Computed values

PBEsol gives GaMnSe2Br (P2/m) (remark: not the ground state) a ⟨d_NN⟩ (Mn site, 6-fold coordination) of 2.665 Å.

PBE predicts that MnMo3N4 (P2/m) has a ⟨d_NN⟩ (Mn site, 6-fold coordination) of 2.097 Å.